Calculations on the reaction CH3C(C)CC(CH3)CHO* → CH3C(C)CC(CH3)CO* + H* on Ru(10-11) with RPBE//rev-vdW-DF2 (remark: not checked against measurements) yield a ΔE_r (each adsorbed species calculated separately) of -0.51 eV.